r²SCAN+rVV10 run on Zr3SbSe8 (R-3m) finished: DOS at the Fermi level = 0.19 per eV per atom
DFT-r2SCAN run on V3Ga2C (P4132) finished: DOS at the Fermi level = 0.46 per eV per atom
DFT-r2SCAN run on BaPd4Si4 (I4/m) finished: DOS at the Fermi level = 0.17 per eV per atom
DFT-r2SCAN run on Ni2PtCu3 (R-3m) finished: DOS at the Fermi level = 0.69 per eV per atom
DFT-r2SCAN run on Sc3Pt2Zn3 (P-62m) finished: DOS at the Fermi level = 0.61 per eV per atom
DFT-r2SCAN run on Fe19GaN5 (P4/m) finished: DOS at the Fermi level = 0.53 per eV per atom
DFT-r2SCAN run on Sc6RuCu5 (Cmmm) finished: DOS at the Fermi level = 0.71 per eV per atom
DFT-r2SCAN run on NbMnNi14 (P4/mmm) finished: DOS at the Fermi level = 1.11 per eV per atom
DFT-r2SCAN run on tetragonal SrRuO3 (I4/mcm) finished: DOS at the Fermi level = 0.23 per eV per atom
DFT-r2SCAN run on La2Pd3Ge (Fmmm) finished: DOS at the Fermi level = 0.70 per eV per atom
DFT-r2SCAN run on ScCoBi (F-43m) finished: DOS at the Fermi level = 0.86 per eV per atom
r²SCAN+rVV10 run on Y2GaSb (Cmcm) finished: DOS at the Fermi level = 0.30 per eV per atom